Computed values

| formula | symmetry | functional | calculated Eg^dir − Eg (TASK) [eV] |
|---|---|---|---|
| K3In2Te4 | P-1 | TASK | 0.03 |
| scheelite-type BaWO4 | I41/a | TASK | 0.00 |
| quartz-type boron arsenate | - | TASK | 0.08 |
| C4O2N10 | P21/c | TASK | 0.00 |
| monoclinic Ca5Si2N6 | C2/m, no. 12 | TASK | 0.02 |
| trigonal ordered Cd0.2Zn0.8S | P3m1, no. 156 | TASK | 0.00 |
| orthorhombic magnesium silicon nitride | - | TASK | 0.40 |
| monoclinic C6O3N6 | P21, no. 4 | TASK | 0.14 |
| stannite CuZn2InS4 | I-42m | TASK | 0.00 |
| orthorhombic ZnAlON | Pca21, no. 29 | TASK | 0.00 |
| β-gallium oxide | - | TASK | 0.04 |
| clinopyroxene zinc metasilicate | C2/c, no. 15 | TASK | 0.10 |
| wolframite-type magnesium tungstate | P2/c, no. 13 | TASK | 0.07 |
| scheelite-type potassium perrhenate | - | TASK | 0.00 |
| calcium metagermanate wollastonite | P-1, no. 2 | TASK | 0.12 |
| rhombohedral LaAlH6 | R-3m, no. 166 | TASK | 0.50 |